Computed values

amorphous SiO2 with 4.1 OH per nm², dimethylbis(methylcyclopentadienyl)hafnium adsorbed on a full inhibitor layer of acetic acid (bound by AcOH + OH* → C2H3O2* + H2O; 3.4 per nm²), 1.45 nm² cell by optB88-vdW//r²SCAN+rVV10 (remark: not checked against measurements; one patch of a glass that a learned potential made; the slab has a lower form) => molecular adsorption energy (negative if bound) -1.13 eV